Computed values

Compound  Space group  System  Theory  Remark  Result
oxygen-deficient wurtzite ZnO (4.17% of O sites vacant, no charge compensation)  -  Zn48O46 supercell, cell relaxed to zero stress, no domain walls  DFT-HSE06  not checked against measurements  elastic constant C11 200 GPa; elastic constant C12 108 GPa; elastic constant C13 91 GPa; elastic constant C33 199 GPa; elastic constant C44 43 GPa
isolated neutral Co–Ni diatomic system  -  lowest-energy state found, ratio of the interatomic potential to the unscreened nuclear repulsion  scalar-relativistic r2SCAN  not checked against measurements; r2SCAN's free Co atom has a configuration that isn't the lowest in CCSD(T)  screening function at r = 1.4 Å 0.000918; screening function at r = 1.5 Å 0.000466; screening function at r = 1.6 Å 0.000154; screening function at r = 1.8 Å -0.000215; screening function at r = 2 Å -0.000358
rutile magnesium fluoride  P42/mnm  Sb replacing Mg  DFT-HSE06  the host's gap may be too narrow  charge-state transition level (+1/0) referenced to the VBM 6.74 eV; charge-state transition level (+1/0) under the CBM 2.73 eV; charge-state transition level (0/−1) referenced to the VBM 7.85 eV; charge-state transition level (0/−1) under the CBM 1.62 eV; charge-state transition level (−1/−2) referenced to the VBM 8.57 eV; charge-state transition level (−1/−2) under the CBM 0.89 eV
NiAl  Pm-3m  free-standing 3.06 nm thick (111) film, 37 atomic layers, both faces Al-terminated  DFT-r2SCAN  -  relaxed interlayer distance between layers 1 and 2 from the top 0.837 Å; relaxed interlayer distance between layers 2 and 3 from the top 0.676 Å; relaxed interlayer distance between layers 3 and 4 from the top 0.919 Å
H atom transfer from adsorbed CH3CH2CH2 to the Si-terminated C54-TiSi2(111) surface, leaving CH3CHCH2*  -  -  r2SCAN+rVV10//rev-vdW-DF2  the same calculation in rev-vdW-DF2 missed its lab check  barrier height from the adsorbed reactant to the transition state 1.45 eV
AlMe2Cl adsorbed on AlN(10-10), with one OH on each top Al and one H on each top N  -  not dissociated, surface concentration 1.08E14 cm-2  r2SCAN+rVV10  not checked against measurements; counts from the monomer, though the vapour can be largely dimers; the surface is metastable, as it has a lower form  adsorption energy, negative when adsorption is favourable -1.81 eV
single Mg atom on suspended graphene with a hexavacancy (one C6 ring missing) whose 6 rim atoms are each saturated with one F  -  -  rev-vdW-DF2 on r2SCAN+rVV10 geometries  not checked against measurements; a trap on the path costs more to leave  ΔE‡ for passage through the sheet, relative to the landing site 0.04 eV
α-PbO2-type TiO2 co-doped with 1 In on Ti sites and 1 Cl on O sites in 8 formula units  -  most stable configuration found, fully relaxed cell, P1 symmetry  r2SCAN+rVV10  not checked against measurements; the α-PbO2-type cell's phonons weren't tested  shortest cell length 4.685 Å; second-largest lattice parameter 4.994 Å; largest of the lattice constants a, b and c 5.670 Å; V/Z 33.09 Å^3; max. displacement from ideal site 0.43 Å
monoclinic ZrO2  P21/c  F on O's site, threefold O site, charge +1, no free-carrier scattering, 1e20 defects/cm³, averaged over directions  r2SCAN + T-matrix and Boltzmann transport  this method missed its lab check on dopants that give free carriers; the defect's scattering is probably a little low; the host's anharmonic force constants fit less well than usual  phonon thermal conductivity at 200 K 16.5 W/(m K); phonon thermal conductivity at 400 K 7.78 W/(m K); phonon thermal conductivity at 600 K 5.36 W/(m K)
AlN, layered hexagonal, buckling suppressed by constraint, Yb dopant on 16.7% of cation sites  -  zero stress, one Al40Yb8N48 special quasirandom structure (SQS)  HSE06 on r2SCAN+rVV10 geometries  not checked against measurements  energy above the wurtzite phase 213.2 meV per formula unit
fluorinated bixbyite In2O3(111), with 3.4 bridging F per nm², after replacing 2.3 O per nm² by 2 F each  -  reaction O(surface) + F2(g) → 2 F(surface) + 1/2 O2(g), 1.78 nm² cell  r2SCAN+rVV10  not checked against measurements; a rebuilt layer, which a real surface needn't reach  mean reaction energy between zero coverage and this coverage -4.70 eV
amorphous In-Ga-Zn oxide (In:Ga:Zn = 5:1:6)  -  O atom (neighbours Zn at 1.97 Å (which has 5 O), In at 2.04 Å (6 O), In at 2.15 Å (5 O), Zn at 2.41 Å (5 O)), defect-free, quenched sample 4, 1 eV broadening, energy scale calibrated to ZnO's measured peak  r2SCAN with a full core hole  such values missed their lab check; a learned potential made the glass  O K-edge onset energy (σ = 0.25 Mb) 531.21 eV; E_centroid (O K-edge XAS, 528–548 eV) 538.34 eV; photon energy of the 1st of 4 absorption maxima at the oxygen K edge 532.8 eV; O K-edge XAS peak position (peak 2 of 4) 535.3 eV; photon energy at the 3rd of 4 O K-edge absorption maxima 541.1 eV; photon energy of the 4th of 4 absorption maxima at the oxygen K edge 544.1 eV